Calculated properties

ordered CoGa0.2Al0.8(110) slab (space group P4/mmm), 8.0 Å film by HSE06 -> density of states within about 0.2 eV of the Fermi level 0.311 states/eV per atom
Na2ScCrSe4 (space group P2/m), substitutional sulfur impurity at the selenium site (SSe) (next to 1 Cr, 3 Na and 2 Sc), 1 in 16 by HSE06 -> theoretical widest gap near the Fermi level 1.338 eV, theoretical gap between filled and empty levels 1.338 eV, net spin moment of the cell 12 μB, largest spin moment on one atom 3.175 μB
Fe2Co5Ge(100) slab (space group Pbam), 7.3 Å film by r2SCAN -> work function 4.2 eV
CaAu3Zn3 (space group P63/m), (0001) surface, 10.5 Å film by LDA -> work function 2.9 eV
YMn2B2 (space group I4/mmm), Al substituting for B, 1 in 10 by PBEsol -> substitution energy 1.7 eV
Mo3Pt2Cu3 (space group P-4m2), substitutional gallium impurity at the platinum site (GaPt) (next to 8 Cu and 4 Mo), 1 in 8 by r²SCAN+SOC -> density of states within about 0.4 eV of the Fermi level 0.574 states/eV per atom
La2Rh4CuSn3 (space group P-4m2), neutral Sn interstitial, 30-atom cell by r2SCAN -> density of states within about 0.4 eV of the Fermi level 0.536 states/eV per atom
Zr4PN2 (space group Cmcm), substitutional oxygen impurity at the nitrogen site (ON), 1 in 8 by HSE06 -> density of states within about 0.4 eV of the Fermi level 0.372 states/eV per atom